Formula; Space group; Case; Functional; Remark; Result
ScTaRu2; Fm-3m; (211) surface; DFT (r2SCAN); -; surface energy 2.79 J/m²
rhombohedral C3Hf2Ta2; R-3m, rhombohedral; -; DFT-LDA; -; bulk modulus 269 GPa
orthorhombic CuOSc3; Cmcm, orthorhombic; -; r2SCAN with the coupling to phonons; -; Sommerfeld coefficient γ in r2SCAN, with any correction for spin-orbit coupling 16.86 mJ/(mol K²)
Ba2ZnN2; I4/mmm; -; BSE on r2SCAN; -; "linear dichroism of the N K edge 1.33 Mb; depth of the N K edge's first peak under the conduction band by the Bethe-Salpeter equation 0.0 eV"
CdZnSb2; P212121; -; DFT (r2SCAN); -; bulk modulus 48 GPa
Tl3Cu3Ta2S8; C2; -; r2SCAN+rVV10; -; magnetic moment 0.00 μB per atom
Bi2MgSnO6; P21/c; (010) surface; r2SCAN+rVV10; -; surface energy 1.15 J/m²
tetragonal O4PbZr; I4_1/a, tetragonal; (114) slab; DFT (r2SCAN); -; surface energy 1.23 J/m²
Ca3Zn; Cmcm; -; DFT (r2SCAN); -; volume 34.3 Å³ per atom
trigonal GeInTe3; P-31m, trigonal; -; HSE06, with r2SCAN's spin-orbit correction; -; calculated band gap in the photodiode 0.82 eV
orthorhombic Be2MgTe3; Cmc2_1, orthorhombic; temperature: 300; Boltzmann equation in the hybrid HSE06; -; "mean lattice thermal conductivity at 300 K by the Boltzmann equation in HSE06 17.47 W/(m K); lattice thermal conductivity in its worst direction at 300 K by the Boltzmann equation in HSE06 15.97 W/(m K); ratio of the best direction's lattice thermal conductivity to the worst's at 300 K by the Boltzmann equation in HSE06 1.19; mean width of the phonons, as a share of their frequency, at 300 K by the Boltzmann equation in HSE06 0.46 %; share of the lattice thermal conductivity that is tunnelling between modes at 300 K by the Boltzmann equation in HSE06 0.44 %"
orthorhombic CuInSe4Sn; Imma, orthorhombic; (121) slab; DFT (r2SCAN); -; surface energy 0.37 J/m²
Y2MoO6; C2/c; -; DFT (r2SCAN); -; "lattice thermal conductivity along a at 300 K by the Boltzmann equation in r2SCAN 2.81 W/(m K); lattice thermal conductivity along b at 300 K by the Boltzmann equation in r2SCAN 2.54 W/(m K); lattice thermal conductivity along c at 300 K by the Boltzmann equation in r2SCAN 3.46 W/(m K); free path beyond which half of the heat is carried at 300 K by the Boltzmann equation in r2SCAN 20.3 nm; mean lattice thermal conductivity with one isotope of each element at 300 K by the Boltzmann equation in r2SCAN 3.01 W/(m K); share of the heat-carrying phonons' scattering that is by four-phonon collisions at 300 K by the Boltzmann equation in r2SCAN 5.3 %"
cubic Ru4SiTi3; Im-3m, cubic; -; G0W0@r2SCAN; -; "lifetime of electrons at 2 eV by G0W0 15.8 fs; inelastic mean free path of electrons at 2 eV by G0W0 3.8 nm; inelastic mean free path of electrons at 5 eV by G0W0 1.2 nm; lifetime of holes at 2 eV by G0W0 22.1 fs; inelastic mean free path of holes at 2 eV by G0W0 6.7 nm"
β-Ga2Se3; Cc; -; a fit to the RPA's screening (on r2SCAN's bands); -; inverse range of the screening 1.20 Å⁻¹
SmYCo4; F-43m; -; DFT (r2SCAN); 4f moments left out; "largest atomic moment 1.45 μB; magnetisation 0.49 T; size of the spin polarisation at Fermi level 80 %; lead of parallel spins over the best other order 16 meV per magnetic atom"
orthorhombic AsZn; Pbca, orthorhombic; temperature: 600, carriers: electrons, doping: 19; strained cells' stresses (r2SCAN+rVV10); -; longitudinal modulus, as AMSET was given it 136 GPa
tetragonal ErNi2P2; I4/mmm, tetragonal; -; r2SCAN+rVV10; -; bulk modulus 168 GPa
Sr5Cu2O8; I4/mmm; -; Boltzmann equation in r2SCAN+U; -; "share of the lattice thermal conductivity that is tunnelling between modes at 300 K by the Boltzmann equation in r2SCAN+U 9.13 %; ratio of the best direction's lattice thermal conductivity to the worst's at 300 K by the Boltzmann equation in r2SCAN+U 1.20; lattice thermal conductivity in its worst direction at 300 K by the Boltzmann equation in r2SCAN+U 4.52 W/(m K); mean width of the phonons, as a share of their frequency, at 300 K by the Boltzmann equation in r2SCAN+U 2.45 %; mean lattice thermal conductivity at 300 K by the Boltzmann equation in r2SCAN+U 4.81 W/(m K)"
hexagonal Ir3Tc; P6_3/mmc, hexagonal; (0001) slab; DFT (r2SCAN); -; surface energy 2.61 J/m²
orthorhombic CdMgSe2; Pmn2_1, orthorhombic; -; hybrid DFT (HSE06); -; calculated band gap 2.38 eV
hexagonal GeMg3O5; P6_3mc, hexagonal; -; DFT (r2SCAN); -; formation energy -2.49 eV per atom
zinc-blende PoZn; -; (331) slab; DFT (r2SCAN); may be polar; surface energy 0.36 J/m²
HgCd2Se2S; Cmc21; -; r2SCAN+rVV10; -; formation energy -0.56 eV per atom
orthorhombic CdMg2O3; Immm, orthorhombic; wavelength: 193, thickness: 1200, diameter: 40, bias: 3, gap: HSE06, bands: semilocal; a photodiode's simulation (drift-diffusion, with HSE06's gap and AMSET on r2SCAN's bands); -; "photodiode bandwidth 12.19 GHz; quantum efficiency at 193 nm 100 %; bandwidth-efficiency product 12.19 GHz; saturation current density 1916.0 A/cm²"
hexagonal AlBBaF2O3; P-62c, hexagonal; (10-12) slab; DFT (r2SCAN); -; surface energy 0.74 J/m²
trigonal Cl2Er2N; P-3m1, trigonal; -; DFT (r2SCAN); -; phonon-limited resistivity at 300 K 53.3 μΩ cm
LiRhGeO4; Imma; -; Boltzmann equation in r2SCAN; -; "share of the lattice thermal conductivity that is tunnelling between modes at 300 K by the Boltzmann equation in r2SCAN 1.13 %; ratio of the best direction's lattice thermal conductivity to the worst's at 300 K by the Boltzmann equation in r2SCAN 1.06; lattice thermal conductivity in its worst direction at 300 K by the Boltzmann equation in r2SCAN 28.08 W/(m K); mean width of the phonons, as a share of their frequency, at 300 K by the Boltzmann equation in r2SCAN 0.79 %; mean lattice thermal conductivity in r2SCAN at 300 K 29.0 W/(m K)"
tetragonal CoGaMn; I4mm, tetragonal; (110) slab; DFT (r2SCAN); -; work function 4.58 eV
monoclinic AgBaBiSe3; P2_1/m, monoclinic; -; a photodiode's simulation (drift-diffusion, with HSE06's gap and AMSET on r2SCAN's bands); -; "photodiode bandwidth 1.06 GHz; bandwidth-efficiency product 1.06 GHz; saturation current density 130.4 A/cm²; quantum efficiency at 355 nm 100 %"
tetragonal In2Se4Te; I4/m, tetragonal; -; hybrid DFT (HSE06); -; calculated least direct gap 2.20 eV
sulvanite Cu3NbTe4; P-43m; temperature: 600, bands: hse06, carriers: holes, doping: 19; AMSET without the carriers' screening of phonons (r2SCAN's bands fitted to HSE06's, with spin-orbit coupling); -; Seebeck coefficient with 10¹⁹ holes per cm³ at 600 K by AMSET 377 μV/K